Simulation summary

crystal & symmetry & theory & largest atomic moment [μB] & magnetisation [T] & lead of parallel spins over the best other order [meV per magnetic atom] \\
\hline
KCrO2 & R-3m & DFT (r2SCAN) & 2.44 & 0.00 & -11 \\